Simulation summary

| Compound | Space group | Case | Functional | Remark | Result |
|---|---|---|---|---|---|
| Ag₂CuSn | Pmn2₁ | (100) surface, 6.9 Å thick film | GGA-PBE | - | workfunction 4.46 eV |
| LaIrGe₃ | I4mm | As(Ge) center (5-fold site), 1-in-15 replacement | r2SCAN+SOC | - | mean density of states in a window of roughly ±0.4 eV centred on EF 0.291 states/eV per atom |
| FePtNi | P3m1 | (112̄0) surface, 5.3 Å thick film | EAM (force field) | - | surface energy σ 2.46 J/m² |
| zinc blende GaBi | - | (110) surface, 9.0 Å thick film | r2SCAN+rVV10 | - | calculated smallest valence-to-conduction band gap at the same k-point 0.367 eV |
| WGeSi | Amm2 | In(Ge) center (next to 5 Ge and 5 W), 1-in-8 replacement | GGA-PBEsol | - | lattice constant a 3.263 angstrom; lattice constant b 6.547 angstrom; c 16.17 angstrom; ⟨d⟩ from the doped site to its 10 NNs 2.758 angstrom; change in cell volume per atom 1.862 % |
| CoNi3GeSi3 | Pm | - | DFT-LDA | - | mean density of states in a window of roughly ±0.4 eV centred on EF 0.295 states/eV per atom |
| CsPbI₂Cl | P4/mmm | - | GGA-PBE | - | bulk elastic modulus 17 GPa |
| Ti₃SnO₈ | P3m1 | - | LDA+U | doubtful: it includes the strain energy of another functional's geometry | ΔE_mix vs. P63/mmc TiO₂ and P63/mmc SnO₂ -13.24 meV/atom |
| Ti₄HfRuC₂N₄ | C2 | - | MACE-MPA-0 (machine-learned potential) | - | Hill shear modulus 142.5 GPa; polycrystalline Young's modulus (Hill) 353.7 GPa; maximum zone-centre phonon frequency ω_max of the modelled cell 617.6 1/cm; ΔE_mix vs. Imm2 Ti₂HfCN₂ and Imm2 Ti₂RuCN₂ 8.462 meV/atom; Hill-averaged Poisson ratio 0.241; vL (polycrystal) 7.393 km s⁻¹ |
| W₂Se₃Te | Pmn2₁ | - | HSE06@PBE | - | calculated E_gap 1.29 eV |
| YAl₃P₃N | Cm | - | MACE-MPA-0 (machine-learned potential) | - | bulk elastic modulus 84 GPa |
| Ga4AlPAs4 | Cm | (010) surface, 6.0 Å film | HSE06@PBE | - | conduction band minimum below the vacuum level 4.68 eV |